DFT results

| formula | case | method | remark | result |
|---|---|---|---|---|
| substrate-free HfO$_{2}$ film with a thickness of 8 cation layers, cut parallel to the (001) plane of the polar Pca21 crystal | polar along c, unpassivated, lateral cell optimized, areas and face polarities as cut | r²SCAN+rVV10 | this method missed its lab check; the film left that phase as it relaxed, and what it became depends on the search | relaxation of the metal-layer spacing d_7,8 compared with the bulk crystal (first layer on the positive side of the polarization) 3.8 % |
| unsupported (011) nanosheet comprising 8 cationic layers of m-Hf$_{0.5}$Zr$_{0.5}$O$_{2}$ (P21/c) | ordered in alternate Hf and Zr planes, both in-plane lattice constants strained by -1.5%, zero adsorbate coverage | r²SCAN+rVV10 | this method missed its lab check | percentage change from bulk in the separation of cation layers 7 and 8 (labelled from the surface whose vacuum level is higher) -9.5 % |
| substrate-free ZrO$_{2}$ film with a thickness of 8 cation layers, cut parallel to the (001) plane of the polar Pca21 crystal | polar direction c, O → 2 F exchanges at a density of 2 per 27 Å² per surface, face signs follow the as-cut polarization | r²SCAN+rVV10 | not checked against measurements; the film left that phase as it relaxed, and what it became depends on the search | relaxation of the metal-layer spacing d_7,8 compared with the bulk crystal (first layer on the positive side of the polarization) 11.0 % |
| a free-standing (11-20) film of 16 cation layers cut from wurtzite (P63mc) AlN | bare | r²SCAN+rVV10 | this method missed its lab check | deviation of the cation interplanar spacing d_7,8 from its bulk value (planes indexed from the surface, averaged over the two film surfaces) 0.0 %; deviation of the cation interplanar spacing d_8,9 from its bulk value (planes indexed from the surface, averaged over the two film surfaces) 0.0 % |
| unsupported 16-cation-layer slab model of the rutile (P42/mnm) SnO$_{2}$ (001) surface | unpassivated | r²SCAN+rVV10 | this method missed its lab check | deviation of the cation interplanar spacing d_7,8 from its bulk value (planes indexed from the surface, averaged over the two film surfaces) -1.0 %; deviation of the cation interplanar spacing d_8,9 from its bulk value (planes indexed from the surface, averaged over the two film surfaces) 1.0 % |
| self-standing CeO$_{2}$(110) film of 8 cationic layers derived from the bulk Fm-3m fluorite structure | HF coverage of 2 per 42 Å² on each side | r²SCAN+rVV10 | not checked against measurements; sensitive to the arrangement of H | percentage change from bulk in the separation of cation layers 7 and 8 (labelled from the surface whose vacuum level is higher) -5.8 % |
| a free-standing (100) film of 8 cation layers cut from rock salt (Fm-3m) MgO | 2×2 cell, with 2 HCl taken up on each face per 35 Å² cell | r²SCAN+rVV10 | not checked against measurements; sensitive to the arrangement of H | percentage change from bulk in the separation of cation layers 7 and 8 (labelled from the surface whose vacuum level is higher) 2.6 % |